Computed values

## hydroxylated (-111) surface of monoclinic HfO2 (2.3 terminal OH/nm², 2.3 bridging OH/nm², 2.3 H2O/nm²), surface Hf atom (bonded to 6 O, and to O of the adsorbate; 2.0 Å below the adsorbate-free surface's top heavy atom) beside intact adsorbed MeOH, coverage 0.76 per nm²
r²SCAN ΔSCF on r²SCAN+rVV10 geometries results
remark: its lab check passed, but had no case like this; less sure for a transition metal in a compound
Hf 4f7/2 BE shift from the substrate signal: 0.27 eV
initial-state contribution to the substrate-referenced hafnium 4f7/2 binding-energy shift: 0.15 eV
core-hole screening contribution to the Hf 4f7/2 BE shift relative to the substrate signal: 0.12 eV